[r2SCAN+rVV10] Ag₃ScCl₆ (R-3): formation energy = -1.39 eV/atom
[r2SCAN+rVV10] Sr₂SiS₄ (P2₁/m): formation energy = -1.84 eV/atom
[r²SCAN] Li₆Pt₂Cu (R-3m): formation energy = -0.39 eV/atom
[r²SCAN] HfTaSi (I4/mmm): formation energy = -0.71 eV/atom